DFT (PBEsol) run on KBiHfTiO6 (space group F-43m) finished: mean atomic volume = 12.7 Å³ per atom